Calculated properties

Task: estimate the r²SCAN result for YScCu (space group I4mm).
Answer: phonon-limited in-plane resistivity ρ<sub>ab</sub> at room temperature 97.02 uOhm cm, total EPC strength λ 0.664 and electron mean free path at room temperature 1.819 nm